When MgPd₄P₂ (space group Cmmm) is calculated with r²SCAN, the real part ε_1 of the complex permittivity for 633 nm light is -5.3 and the ε_2 at 633 nm is 14. When ScCoPtGa (space group F-43m) is calculated with r²SCAN, the real part ε_1 of the complex permittivity for 633 nm light is 2.4 and the ε_2 at 633 nm is 17.